Nd1 S6 Tm3 (#11) by r2SCAN -> Nd RMS displacement per axis at 0 K 0.035 Å, Tm RMS displacement per axis at 0 K 0.034 Å, S RMS displacement per axis at 0 K 0.050 Å
K2ZnF4 (I4/mmm) by r2SCAN -> K RMS displacement per axis at 0 K 0.060 Å, Zn RMS displacement per axis at 0 K 0.041 Å, F RMS displacement per axis at 0 K 0.070 Å
F6 Mg1 Pt1 (#148) by r2SCAN -> Mg RMS displacement per axis at 0 K 0.051 Å, Pt RMS displacement per axis at 0 K 0.029 Å, F RMS displacement per axis at 0 K 0.062 Å
Ba1 F8 La2 (#12) by r2SCAN -> Ba RMS displacement per axis at 0 K 0.040 Å, La RMS displacement per axis at 0 K 0.035 Å, F RMS displacement per axis at 0 K 0.069 Å
CuSbF7 (Imma) by r2SCAN -> Cu RMS displacement per axis at 0 K 0.045 Å, Sb RMS displacement per axis at 0 K 0.042 Å, F RMS displacement per axis at 0 K 0.075 Å
La2Sn2O7 (lanthanum stannate) (#227) by r2SCAN -> La RMS displacement per axis at 0 K 0.033 Å, Sn RMS displacement per axis at 0 K 0.029 Å, O RMS displacement per axis at 0 K 0.056 Å
α-V3S by r2SCAN -> V RMS displacement per axis at 0 K 0.040 Å, S RMS displacement per axis at 0 K 0.045 Å
MgZnTe2 (Pmn21) by r2SCAN+rVV10 -> Mg RMS displacement per axis at 0 K 0.063 Å, Zn RMS displacement per axis at 0 K 0.052 Å, Te RMS displacement per axis at 0 K 0.043 Å
pyrite ferrous disulfide by r2SCAN -> Fe RMS displacement per axis at 0 K 0.034 Å, S RMS displacement per axis at 0 K 0.041 Å
Tl3BO3 (P63/m) by r2SCAN -> Tl RMS displacement per axis at 0 K 0.042 Å, B RMS displacement per axis at 0 K 0.058 Å, O RMS displacement per axis at 0 K 0.070 Å
RbLiSO4 (P21/c) by r2SCAN -> Rb RMS displacement per axis at 0 K 0.054 Å, Li RMS displacement per axis at 0 K 0.082 Å, S RMS displacement per axis at 0 K 0.047 Å, O RMS displacement per axis at 0 K 0.072 Å
B6 Fe21 Mn2 (#225) by r2SCAN -> Mn RMS displacement per axis at 0 K 0.045 Å, Fe RMS displacement per axis at 0 K 0.040 Å, B RMS displacement per axis at 0 K 0.058 Å
InS (R3m) by r2SCAN+rVV10 -> In RMS displacement per axis at 0 K 0.043 Å, S RMS displacement per axis at 0 K 0.053 Å
eveite (Mn2(AsO4)(OH)) by r2SCAN+U -> Mn RMS displacement per axis at 0 K 0.046 Å, H RMS displacement per axis at 0 K 0.142 Å, As RMS displacement per axis at 0 K 0.036 Å, O RMS displacement per axis at 0 K 0.062 Å
Ba1 F6 Mn1 Sn1 (#143) by r2SCAN+U -> Ba RMS displacement per axis at 0 K 0.040 Å, Mn RMS displacement per axis at 0 K 0.048 Å, Sn RMS displacement per axis at 0 K 0.042 Å, F RMS displacement per axis at 0 K 0.071 Å
Ba1 O8 Pd1 V2 (#147) by r2SCAN -> Ba RMS displacement per axis at 0 K 0.042 Å, Pd RMS displacement per axis at 0 K 0.031 Å, V RMS displacement per axis at 0 K 0.039 Å, O RMS displacement per axis at 0 K 0.062 Å
Cu1 Ge1 Se7 Y3 (#173) by r2SCAN -> Y RMS displacement per axis at 0 K 0.043 Å, Cu RMS displacement per axis at 0 K 0.053 Å, Ge RMS displacement per axis at 0 K 0.040 Å, Se RMS displacement per axis at 0 K 0.043 Å
In3GaO6 (Ia-3) by r2SCAN -> In RMS displacement per axis at 0 K 0.032 Å, Ga RMS displacement per axis at 0 K 0.037 Å, O RMS displacement per axis at 0 K 0.053 Å
YIn(PO4)2 (I-4m2) by r2SCAN -> Y RMS displacement per axis at 0 K 0.033 Å, In RMS displacement per axis at 0 K 0.034 Å, P RMS displacement per axis at 0 K 0.038 Å, O RMS displacement per axis at 0 K 0.056 Å
vacancy-ordered double perovskite cesium hexachlorotungstate(IV) (#225) by r2SCAN+U+rVV10 -> Cs RMS displacement per axis at 0 K 0.050 Å, W RMS displacement per axis at 0 K 0.038 Å, Cl RMS displacement per axis at 0 K 0.063 Å
NiAs-type chromium monoselenide by r2SCAN -> Cr RMS displacement per axis at 0 K 0.049 Å, Se RMS displacement per axis at 0 K 0.044 Å
Ca5MgSe6 (C2/m) by r2SCAN+rVV10 -> Ca RMS displacement per axis at 0 K 0.051 Å, Mg RMS displacement per axis at 0 K 0.067 Å, Se RMS displacement per axis at 0 K 0.043 Å
Fe3OF5 (C2/m) by r2SCAN+U -> Fe RMS displacement per axis at 0 K 0.042 Å, O RMS displacement per axis at 0 K 0.058 Å, F RMS displacement per axis at 0 K 0.063 Å
S7 Sb2 Ta2 (#44) by r2SCAN+rVV10 -> Ta RMS displacement per axis at 0 K 0.031 Å, Sb RMS displacement per axis at 0 K 0.042 Å, S RMS displacement per axis at 0 K 0.049 Å
Co1 La1 O6 Te1 (#149) by r2SCAN+U -> La RMS displacement per axis at 0 K 0.034 Å, Co RMS displacement per axis at 0 K 0.034 Å, Te RMS displacement per axis at 0 K 0.028 Å, O RMS displacement per axis at 0 K 0.055 Å
ordered In0.5Ga0.5F3 (#148) by r2SCAN -> In RMS displacement per axis at 0 K 0.035 Å, Ga RMS displacement per axis at 0 K 0.038 Å, F RMS displacement per axis at 0 K 0.063 Å
In2 Li1 Ru1 (#225) by r2SCAN -> Li RMS displacement per axis at 0 K 0.088 Å, Ru RMS displacement per axis at 0 K 0.040 Å, In RMS displacement per axis at 0 K 0.038 Å
Al1 Cr1 O6 Sn1 (#102) by r2SCAN+U -> Al RMS displacement per axis at 0 K 0.044 Å, Cr RMS displacement per axis at 0 K 0.036 Å, Sn RMS displacement per axis at 0 K 0.031 Å, O RMS displacement per axis at 0 K 0.052 Å
Cu2InAlS4 (I-42m) by r2SCAN -> Cu RMS displacement per axis at 0 K 0.054 Å, In RMS displacement per axis at 0 K 0.041 Å, Al RMS displacement per axis at 0 K 0.051 Å, S RMS displacement per axis at 0 K 0.050 Å
Cu8Ga2Al (C2/m) by r2SCAN -> Cu RMS displacement per axis at 0 K 0.044 Å, Ga RMS displacement per axis at 0 K 0.042 Å, Al RMS displacement per axis at 0 K 0.051 Å
F6 Rh1 Zn1 (#163) by r2SCAN -> Zn RMS displacement per axis at 0 K 0.045 Å, Rh RMS displacement per axis at 0 K 0.034 Å, F RMS displacement per axis at 0 K 0.064 Å
Cu3 K2 S5 U1 (#63) by r2SCAN -> K RMS displacement per axis at 0 K 0.064 Å, Cu RMS displacement per axis at 0 K 0.052 Å, U RMS displacement per axis at 0 K 0.030 Å, S RMS displacement per axis at 0 K 0.052 Å